Simulation summary

r2SCAN meta-GGA run on In2Al4P3Sb3 (space group P3m1, trigonal), -1% (0001) biaxial strain finished: strain energy = 2.257 meV/atom, mean in-plane stress σ∥ (positive = tensile) = -1.381 GPa